DFT results

r²SCAN predicts that Al3Pd2La (Cmcm, No. 63) has an interband ε2 (0.5 eV) of 54, an interband ε2 (0.75 eV) of 38, an interband ε2 (1 eV) of 28, an interband ε2 (1.25 eV) of 26, an interband ε2 (1.5 eV) of 24 and an interband ε2 (2 eV) of 19.